| compound | space group | system | theory | result |
|---|---|---|---|---|
| Sc$_3$CuGa$_2$AlGe$_2$ | Amm2 | - | LDA | D(E) averaged from about 0.2 eV below to about 0.2 eV above E$_F$ 0.472 states/eV per atom |
| Hf2Si | I4/mcm | +2.4% biaxial strain in the (001) plane, other dimensions held | HSE06 | D(E) averaged from about 0.2 eV below to about 0.2 eV above E$_F$ 0.335 states/eV per atom; elastic strain energy 22.89 meV/atom; mean in-plane stress σ$_∥$ (positive = tensile) 7.787 GPa |